First-principles data

Q: What does DD-PBE0 on HSE06 geometries give for Au on Ga's site in β-Ga2O3 in C2/m (charge -1, spin 1/2, on the Ga site with 6 O at a mean 2.00 Å, about C1 symmetry, nucleus: O with 2 Ga at 1.80 Å and 1 Au at 2.09 Å, 2.09 Å from the atom with the most spin)?
A: The isotropic hyperfine parameter a for ¹⁷O is -84.2 MHz, the anisotropic ¹⁷O hyperfine coupling constant b (A∥ = a + 2b) is -12.9 MHz, the ¹⁷O CQ is 7.45 MHz and the atomic spin population (Voronoi partitioning) is 0.081 electrons.

Task: estimate the PBEsol on HSE06 geometries result for the Sc(Hf)–F(O) pair in m-HfO₂ (charge +1, spin 1/2, on the O site with 3 Hf at a mean 2.08 Å, about C1 symmetry, nucleus: O with 3 Hf at 2.04 to 2.15 Å, 2.71 Å from the atom with the most spin).
Answer: isotropic hyperfine parameter a for ¹⁷O -5.87 MHz, anisotropic ¹⁷O hyperfine coupling constant b (A∥ = a + 2b) -12.6 MHz, ¹⁷O CQ 0.98 MHz and atomic spin population (Voronoi partitioning) 0.081 electrons

Task: estimate the r²SCAN on HSE06 geometries result for Nb on Zr's site next to Y on Zr's site in monoclinic ZrO2 in P21/c (charge +1, spin 1/2, about C1 symmetry, nucleus: O with 2 Zr at 2.17 to 2.19 Å and 1 Y at 2.36 Å, with the most spin) (remark: in a test radical the isotropic part was over 25% off the all-electron value).
Answer: isotropic hyperfine parameter a for ¹⁷O -80.0 MHz and anisotropic ¹⁷O hyperfine coupling constant b (A∥ = a + 2b) -103 MHz

Q: What does HSE06 give for the Y(Ti)–N(O) pair in anatase (TiO₂) (charge +1, spin 1/2, about Cs symmetry, nucleus: O with 1 N at 1.34 Å and 3 Ti at 2.03 to 2.66 Å, 1.34 Å from the atom with the most spin)?
A: The isotropic hyperfine parameter a for ¹⁷O is -33.0 MHz, the anisotropic ¹⁷O hyperfine coupling constant b (A∥ = a + 2b) is -52.6 MHz, the ¹⁷O CQ is -10.3 MHz, the η_EFG is 0.02, the atomic spin population (Voronoi partitioning) is 0.289 electrons and the Ns↑ − Ns↓ in the atom's PAW sphere is 0.006 electrons.